DFT results

Within ωB97M-V/SMD//B3LYP-D4 with no outer waters and a literature proton hydration energy, the proton dissociation step [Fe(NH₃)₃(H₂O)₃]^3+ <=> [Fe(NH₃)₃(OH)(H₂O)₂]^2+ + H^+ in water (remark: this method missed its lab check; the method's mean absolute error on like measurements is 4.1 log units) is found to have a pKa value at 25 °C of -5.2 and a ΔG°_rxn(25 °C) of -29.9 kJ/mol.
The Li_Zn–V_O center in monoclinic IGZO in P2/m, monoclinic (Ga and Zn ordered in rows, charge 0, spin 1/2, on the O site with 3 In and 1 Zn at a mean 2.12 Å, about Cs symmetry, nucleus: In with 5 O at 2.13 to 2.19 Å, with the most spin) was studied in PBEsol on HSE06 geometries (remark: this charge is never the stable one), where its quadrupolar coupling constant C_Q of ¹¹⁵In equals 171 MHz and its net unpaired spin inside the atomic Voronoi polyhedron equals 0.133 electrons.